{"compound": "C4Cr2MoW", "space_group": "#25", "system": "neutral Mo antisite on the W site, 32-atom cell", "method": "SG4", "electronic DOS in a window of about ±0.4 eV centered on the Fermi energy [states/eV per atom]": 0.303}
{"compound": "La4O4Sb3", "space_group": "#5", "system": "neutral La-site vacancy (site 2 of 3), 33-atom cell", "method": "DFT-PBEsol", "electronic DOS in a window of about ±0.4 eV centered on the Fermi energy [states/eV per atom]": 0.288}
{"compound": "YRh2GaSi", "space_group": "P4/nmm", "method": "AM05", "electronic DOS in a window of about ±0.4 eV centered on the Fermi energy [states/eV per atom]": 0.573}
{"compound": "Cu6MnWSe8", "space_group": "P-4m2", "system": "neutral Se vacancy (next to 3 Cu and 1 Mn), 32-atom cell", "method": "DFT-PBEsol", "total spin magnetic moment of the cell [μB]": 8, "maximum local spin moment [μB]": 3.833}
{"compound": "Mn2AuC", "space_group": "R-3m", "system": "Li substituting for Au, 14.3% Li", "method": "DFT-r2SCAN", "lattice parameter a [angstrom]": 2.909, "length of lattice vector c [angstrom]": 19.83, "average bond length at the dopant site (12 nearest neighbors) [angstrom]": 2.823, "volumetric strain based on volume per atom [%]": -0.664}
{"compound": "IrB2 (iridium diboride)", "space_group": "#59", "system": "(100) surface plane, 7.8 Å film", "method": "DFT-r2SCAN", "calculated bandgap energy [eV]": 0.00}
{"compound": "Rb2SeCl6", "space_group": "Fm-3m", "system": "W substituting for Se, 1 in 4", "method": "DFT-PBEsol", "energy of substitution [eV]": -1.88}
{"compound": "Ti2VSi2", "space_group": "P4/mbm", "method": "DFT-PBEsol", "cell volume per atom [Å³/atom]": 14.2}